DFT results

trigonal Sn$_2$Bi$_2$Te$_5$ in P-3m1, trigonal by DFT (LDA) => formation energy -0.2 eV/atom